First-principles data

When hexagonal Mo2AsN in P-6m2 is calculated with DFT-r2SCAN, the elastic stiffness c13 is 196.0 GPa, the elastic stiffness c33 is 528.0 GPa, the elastic stiffness c44 is 146.2 GPa, the ν (Hill average) is 0.276, the longitudinal sound velocity v_l (polycrystalline) is 6.944 km/s and the transverse sound velocity v_t of the polycrystalline aggregate is 3.864 km/s.